DFT results

When the reaction Cl* + SiH3* → SiH3Cl (ligand's removal by a reducing agent's fragment; following SiH3Cl → SiH3* + Cl*; the grafted Si is bonded to three Co of the surface) on uncovered Co(0001) surface (0.84 nm² cell) is calculated with RPBE//r2SCAN+rVV10 (remark: not checked against measurements), the reaction energy with products at infinite separation is 1.20 eV.